formula & space group & theory & magnetic moment per atom [μB per atom] & experiment \\
\hline
CaMnSi & P4/nmm & r2SCAN+rVV10 & 0.00 & - \\
GaAl$_2$SnSe$_6$ & C2/c & r2SCAN+rVV10 & 0.00 & - \\
CuVS$_2$ & R3m & r²SCAN & 0.00 & - \\
Ag$_3$SiCl$_2$F$_6$ & C2/m & r²SCAN & 0.08 & - \\
MnFeF$_5$·2H$_2$O & Imma & r2SCAN+U & 0.00 & saturation moment per atom 0.192 μB (powder, spontaneous moment, low temperature, magnetization) \\
RbLaPuBr$_6$ & P-31c & r2SCAN+U & 0.67 & - \\
CsPdF$_6$ & R-3m & r²SCAN & 0.12 & - \\
Sc$_6$CoTe$_2$ & P-62m & r²SCAN & 0.00 & - \\
InVMo$_2$O$_8$ & P-3m1 & r2SCAN+U & 0.00 & - \\
LiCu$_2$O$_2$ & Pnma & r²SCAN & 0.00 & - \\
BaLaNi$_{10}$ & Pmmm & r²SCAN & 0.35 & - \\
SrCo$_2$Ge$_2$ & I4/mmm & r²SCAN & 0.00 & - \\